First-principles data

Crystal  Space group  Case  Functional  Remark  Result
an extra Rh atom in amorphous sp²-bonded BN  -  charge +1, Fermi level at mid-gap, mean over cells' lowest sites  r2SCAN+rVV10 on r2SCAN geometries  not checked against measurements; the glass is a bond-switching model; the guest binds to a flaw of the glass in some cells; the glass settled further in some cells  solution energy (against bulk Rh) 1.71 eV; solution energy (against a free Rh atom) -4.08 eV
SiTi  Pnma  Mo at the Ti position (Mo(Ti))  optB86b-vdW on r2SCAN geometries  not checked against measurements  solution energy (against bulk Mo and bulk Ti) 1.06 eV
Al2Pt  Fm-3m  Ag at the Al position (Ag(Al))  optB86b-vdW on r2SCAN geometries  not checked against measurements  solution energy (against bulk Ag and bulk Al) 1.58 eV
MoSi2  I4/mmm  Mg at the Si position (Mg(Si))  optB86b-vdW on r2SCAN geometries  not checked against measurements; may not be converged with the cell's size  solution energy (against bulk Mg and bulk Si) 1.18 eV
TaSi2  P6222  Re on Si's site  PBEsol on r2SCAN geometries  not checked against measurements  solution energy (against bulk Re and bulk Si) 2.46 eV
IrSi  Pnma  Mn at the Ir position (Mn(Ir)), element-rich limits at μi = μi(pure element) or where a vacancy formation energy reaches zero, other compounds neglected  PBEsol on r2SCAN geometries  not checked against measurements  solution energy (Ir-rich, Mn from bulk Mn) 0.68 eV; solution energy (Si-rich, Mn from bulk Mn) -0.77 eV
an extra Mo atom in densified amorphous SiO2  -  charge +3, Fermi level at mid-gap, mean over cells' lowest sites  DD-PBE0 on r2SCAN geometries  not checked against measurements; the glass is a bond-switching model  solution energy (against a free Mo atom) -0.05 eV
Co interstitial in a-Hf2Si2O5N2  -  for q = 0, averaged over cells with only the lowest-energy site of each counted  r2SCAN  not checked against measurements; a learned potential made the glass  solution energy (against bulk Co) 1.84 eV; solution energy (against a free Co atom) -2.79 eV